Simulation summary

## CuBiSeTe, neutral point defect Se$_{Te}$ in a sheet, 32-atom supercell
HSE12 results
computed widest DOS gap near the Fermi level E$_{F}$: 0.987 eV
computed energy of the lowest unoccupied state relative to the highest occupied state: 0.987 eV

## HgCoC4N4Se4 (I-4), B substituting for C, 12.5% B
r2SCAN+rVV10 results
remark: doubtful: the cell isn't fully relaxed
cell spin magnetic moment: 7 Bohr magnetons
highest spin moment of any atom: 2.617 Bohr magnetons

## Pd3AuSn2Sb6 (R-3), (0001) surface, 7.5 Å film
DFT (PBEsol) results
density of electronic states g(E) within roughly 0.2 eV on either side of the Fermi level: 0.496 states/eV per atom

## Sc$_{2}$ZrZn (P4/mmm), (110) face, slab thickness = 6.8 Å
r2SCAN meta-GGA results
density of electronic states g(E) within roughly 0.2 eV on either side of the Fermi level: 1.495 states/eV per atom